- Pd2IrAsTe2 in No. 62: DFT-r2SCAN magnetization M 0.0 Bohr magnetons per atom
- Zn4GaAl5S12 in No. 1: DFT-r2SCAN magnetization M 0.0 Bohr magnetons per atom
- Th2C in No. 164: DFT-r2SCAN magnetization M 0.0 Bohr magnetons per atom
- Sn2GeO4 in P21/c: DFT-HSE06 magnetization M 0.0 Bohr magnetons per atom
- Li6MgHfO6 in No. 146: DFT-r2SCAN magnetization M 0.0 Bohr magnetons per atom
- CuMnCrO4 in No. 74: r²SCAN+U magnetization M 0.9 Bohr magnetons per atom
- DyY2In3O9 in No. 185: DFT-HSE06 (remark: 4f moments left out) magnetization M 0.0 Bohr magnetons per atom
- Zr8O2N7 in R-3m: DFT-r2SCAN magnetization M 0.0 Bohr magnetons per atom
- CoNi24Bi15S16 in No. 6: r²SCAN+rVV10 (remark: the magnetic order is undecided) magnetization M 0.0 Bohr magnetons per atom
- spinel MgCo2O4: r²SCAN+U magnetization M 0.0 Bohr magnetons per atom
- Li2La2Ge3 in No. 63: DFT-r2SCAN magnetization M 0.0 Bohr magnetons per atom
- Tl3Sc5O12 in R-3: DFT-r2SCAN magnetization M 0.0 Bohr magnetons per atom
- SrCa15YCu31O64 in P1: r²SCAN+U magnetization M 0.0 Bohr magnetons per atom
- Cs5As3O10 in No. 19: r²SCAN+rVV10 magnetization M 0.0 Bohr magnetons per atom
- CsErS2 in P63/mmc: r²SCAN+rVV10 (remark: 4f moments left out) magnetization M 0.0 Bohr magnetons per atom
- Na2ZnTiSe4 in No. 121: r²SCAN+rVV10 magnetization M 0.0 Bohr magnetons per atom